Calculated properties

crystal; space group; case; experimental value; method; remark; result
BiSbTe; Pnma, No. 62; -; -; DFT-PBEsol; -; computed gap between filled and empty levels 0.000 eV
rubidium hafnium chloride (Rb₂HfCl₆); R3̄, No. 148; (0001) slab, 11.6 Å slab; -; MS-PBEl; -; ionization potential 7.05 eV
Sr₂B₂S₅; P1, No. 1; Ba at the Sr position (Ba_Sr) (8-fold site), on 1 of 8 sublattice sites; -; MACE-MPA-0 (machine-learned potential); -; substitution energy 0.05 eV
Ca₂CdO₃; P3̄m1, No. 164; (101̄0) slab, 8.8 Å slab; -; DFT-PBEsol; -; ionization potential 3.51 eV
ThCr2Si2-type SrCo₂Si₂; I4/mmm, No. 139; (100) slab, 5.8 Å slab; -; BLYP; -; density of states within about 0.2 eV of the Fermi level 0.615 states/eV per atom
CuTeSeCl; P2₁/c, No. 14; isolated sheet, number of layers: 2; -; HSE06+D3; -; computed smallest direct gap 2.072 eV
PtPdAgAl; P4mm, No. 99; neutral Pt-on-Al antisite defect (Pt_Al), 32-atom supercell; -; DFT-HSE06; -; density of states within about 0.4 eV of the Fermi level 0.218 states/eV per atom
Cr5Al8; R3m; Si substituting for Al (next to 9 Al and 3 Cr), 1 in 16; -; DFT-r2SCAN; doubtful; mean distance from the doped site to its 12 nearest neighbours 2.619 Å
Na2TiTeO6; R-3; (11-20) surface, 10.8 Å film; -; MACE-MPA-0 (machine-learned potential); -; surface energy 0.87 J/m²
Sn₃Ge₅C₂; Imm2, No. 44; -; -; PET-OMAD-S (machine-learned potential); without LO-TO splitting; highest zone-center phonon frequency 499 cm⁻¹
Ca₅Pd₄Ag; P4/mmm, No. 123; (110) slab, 9.9 Å slab; -; optB88-vdW; -; work function 3.04 eV
Au₂Al; Fm3̄m, No. 225; (110) slab, 12.7 Å slab; -; EAM (force field); -; surface energy 0.52 J/m²
AgZnGaS₃; Cm, No. 8; (010) slab, 3.8 Å slab; -; DFT-PBEsol; -; computed band gap 2.15 eV
NbWMoCu; F4̄3m, No. 216; Co at the Cu position (Co_Cu), on 1 of 8 sublattice sites; -; DFT-r2SCAN; doubtful: the moment doesn't fit the electron count, so bands are partly filled on this k-mesh; "net spin moment of the cell 1.165 μB; largest spin moment on one atom 1.730 μB"
B1 cadmium oxide; -; (001) slab, 7.1 Å slab; CdO (Fm-3m): smallest direct gap 2.22 eV (polycrystal, optical, degenerate n-type, annealed at 800 C, Burstein shifted, photocurrent spectroscopy); DFT-r2SCAN; -; computed smallest direct gap 1.610 eV
zinc sulfide (ZnS); P3m1, No. 156; Zr at the Zn position (Zr_Zn) (site 1 of 8), on 1 of 24 sublattice sites; -; DFT-r2SCAN; -; "lattice constant a 3.826 Å; lattice constant c 25.08 Å; mean distance from the doped site to its 4 nearest neighbours 2.524 Å; change in volume per atom 1.485 %"